Simulation summary

compound, symmetry, system, method, remark, ideal strength in tension (first peak of the true stress vs. strain curve) [GPa], ε_eng at peak tensile stress [%]
Al, Fm-3m, "[111] tensile test at a constant confining pressure of 4 GPa, other stresses relaxed, stress and strain measured from the hydrostatically compressed state", r2SCAN, not checked against measurements; in r2SCAN an instability sets in before the peak, 16.1, 25